Computed values

HfZrTi2O8 (P2) | PBE | maximum zone-centre vibrational frequency of the computational cell: 788.2 cm^-1 | E$_{mix}$ (ref. HfTiO$_4$ and ZrTiO$_4$, both P2/c): 0.144 meV atom⁻¹
HfZrS$_4$, freestanding sheet | PBE | electron affinity χ: 5.2 eV